Ti3TaGa2N2 (P3m1), (10-10) surface; r2SCAN; E_surf: 1.75 J/m2
SrCaSn (Pnma), (100) surface; r2SCAN; E_surf: 0.64 J/m2
Ca2As3 (P2/c), (10-3) surface; r2SCAN; E_surf: 0.64 J/m2
Sr2Sn (Pnma), (112) surface; r2SCAN; E_surf: 0.63 J/m2
Ga4GeSb2Se(211) slab (I-42m); r2SCAN+rVV10; E_surf: 0.76 J/m2
Mn3AuN(211) slab (Pm-3m); r2SCAN; E_surf: 1.85 J/m2
ZrTiAs(001) slab (I4/mmm); r2SCAN; E_surf: 1.89 J/m2
Ag2HgSiTe3Se(11-1) slab (Cm); r2SCAN+rVV10; E_surf: 0.38 J/m2
ZnIn2GeN4(102) slab (I-42m); r2SCAN; E_surf: 1.67 J/m2
realgar (As4S4) (P21/c), (22-1) surface; r2SCAN+rVV10; E_surf: 0.19 J/m2
Al4SiC4 (Pnma), (001) surface; r2SCAN+rVV10; E_surf: 2.14 J/m2
Ni7Ge4 (Imm2), (141) surface, no spin; r2SCAN; E_surf: 1.59 J/m2